crystal, system, method, remark, result
α-cristobalite SiO2(101) with 4.9 × 10¹⁴ NH2 cm⁻², "etch step (*O)3Si(OH) + H2O(g) + H2O(g) → (*O)2Si(OH)2 + *OH + H2O(g) (H2O breaking the Si-O back bond, with a second H2O as the proton's relay), computational cell spanning 1.63 nm² in the surface plane", RPBE//r2SCAN+rVV10, "not checked against measurements; the surface is metastable, as it has a lower form", total binding energy of the two coadsorbed reactants relative to the free molecules and surface (negative if bound) -0.45 eV; reaction energy from separated reactants to separated products 1.21 eV; overall reaction energy at the best site identified (reactants and products both separated) 0.39 eV; E(adsorbed products) − E(separated reactants) 1.20 eV
β-phase Si3N4 (0001) surface functionalized with NH2 at 6.0 groups/nm² and NH at 6.0 groups/nm², "etch step (*N)SiF3 + HF(g) + MeOH(g) → *NH + CH3OH(g) + SiF4(g) (HF breaking the last Si-N back bond, with MeOH as the proton's relay; once the site has reacted with 2 HF; the site also has a dative bond), computational cell spanning 1.50 nm² in the surface plane", r2SCAN+rVV10, not checked against measurements; the reference surface relaxed to a lower form, total binding energy of the two coadsorbed reactants relative to the free molecules and surface (negative if bound) -1.37 eV; reaction energy from separated reactants to separated products -0.56 eV
"Ge(100)-(2×1), with one H on each dimer atom", "etch step (*Ge)2(*GeH)Ge(OH) + H2O(g) + NH3(g) → (*Ge)(*GeH)Ge(OH)2 + *GeH + NH3(g) (H2O breaking the Ge-Ge back bond, with NH3 as the proton's relay), 1.28 nm² cell", RPBE//r2SCAN+rVV10, not checked against measurements, total binding energy of the two coadsorbed reactants relative to the free molecules and surface (negative if bound) -0.27 eV; reaction energy from separated reactants to separated products 0.85 eV; E(adsorbed products) − E(separated reactants) 0.91 eV; desorption energy E_des of the volatile product -0.06 eV
fluorinated anatase TiO2(001) with 4.7 terminal F per nm², "etch step *TiF + *O + HF(g) + HF(g) → *TiF-F + *O-H + HF(g) (HF splitting its H-F bond over TiF and O, with a second HF as the proton's relay), simulation cell with a 1.28 nm² cross-section parallel to the surface", r2SCAN+rVV10, not checked against measurements, "total binding energy of the two co-adsorbed molecules before reaction (negative if bound) -1.42 eV; reaction energy from the separated reactants to the separated products -1.06 eV; reaction energy to the adsorbed products, referenced to the separated reactants, excluding desorption -1.47 eV; desorption energy of the volatile product 0.41 eV"
"Si(100)-(2×1), with one H on each dimer atom", "etch step (*Si)2(*SiH)SiF + HF(g) + H2O(g) → (*Si)2SiF2 + *SiH2 + H2O(g) (HF breaking the Si-Si dimer bond, with H2O as the proton's relay; biaxially strained by +2%), 1.23 nm² cell", rev-vdW-DF2//r2SCAN+rVV10, not checked against measurements, total binding energy of the two coadsorbed reactants relative to the free molecules and surface (negative if bound) -0.89 eV
"GaN(10-10), with one F on each top Ga and one H on each top N", "etch step *GaF + *N + HF(g) + HF(g) → *GaF-F + *N-H + HF(g) (HF splitting its H-F bond over GaF and N, with a second HF as the proton's relay), 0.99 nm² cell", r2SCAN+rVV10, not checked against measurements, total binding energy of the two coadsorbed reactants relative to the free molecules and surface (negative if bound) -1.19 eV; reaction energy from separated reactants to separated products 0.17 eV; E(adsorbed products) − E(separated reactants) -0.18 eV; desorption energy E_des of the volatile product 0.35 eV
fluorinated β-Ga2O3(010) with surface densities of 2.9 nm⁻² terminal F and 8.7 nm⁻² bridging F, "etch step *GaF3 + *O + HF(g) + H2O(g) → *GaF3-F + *O-H + H2O(g) (HF splitting its H-F bond over GaF3 and O, with H2O as the proton's relay), computational cell spanning 1.37 nm² in the surface plane", r2SCAN+rVV10, "not checked against measurements; the surface is metastable, as it has a lower form", total binding energy of the two coadsorbed reactants relative to the free molecules and surface (negative if bound) -2.82 eV; reaction energy from separated reactants to separated products -0.96 eV
amorphous Al2O3 with 7.2 F per nm², "etch step *AlF2 + *O + HF(g) + HF(g) → *AlF2-F + *O-H + HF(g) (HF splitting its H-F bond over AlF2 and O, with a second HF as the proton's relay), at a site with one Al that starts bonded to F at 1.65, F at 1.72, O at 1.79 and O at 1.82 Å, 1.11 nm² cell", HSE06-D3(BJ)//r2SCAN+rVV10, "not checked against measurements; one patch of a glass that a learned potential made; one site of one small amorphous model; the surface is metastable, as it has a lower form", total binding energy of the two coadsorbed reactants relative to the free molecules and surface (negative if bound) -1.79 eV; reaction energy from separated reactants to separated products -0.36 eV; E(adsorbed products) − E(separated reactants) -1.11 eV